Within N12, V_Ag^0 in Sr2AgZn [P4/mmm] (cell size N_atoms = 32) is found to have an average DOS within approximately ±0.4 eV of the Fermi level of 0.742 states/eV per atom.

C_S (site 3 of 3) in hexagonal gallium(III) sulfide (1 of 18 replaced) was studied in r2SCAN, where its a-axis lattice constant equals 6.466 Å, its unit cell dimension c equals 18.07 Å, its average bond length at the dopant site (2 nearest neighbors) equals 1.917 Å and its volumetric strain based on volume per atom equals -0.628 %.

Within r2SCAN, ε-iron monosilicide(001) (4.4 Å thin film) is found to have a maximum site-projected spin moment of 2.583 μB.

V_N^0 (next to 3 In, 2 Sc and 1 Y) in YSc4In3N8 [P2/m] (cell size N_atoms = 32) was studied in r2SCAN, where its average outward movement of the atoms coordinating the defect site equals 0.034 Å and its maximum host-atom displacement Δr_max equals 0.117 Å.

Within vdW-DF3-opt1, Ta2NbCN2 [P3m1] (remark: doubtful: it includes the strain energy of another functional's geometry) is found to have a ΔHf of -1.1 eV atom⁻¹.

BeCdSe2(100) [Pna21] (13.5 Å thin film) was studied in r2SCAN, where its ionisation energy equals 6.1 eV.

Within SevenNet-l3i5 (machine-learned potential), O_F in SrAuF4 [I4/mcm] (1 of 16 replaced) is found to have a substitution energy of 2.2 eV.

Within HISS, K2AgAuS2 [C2/m] is found to have a theoretical VBM–CBM gap of 3.4 eV.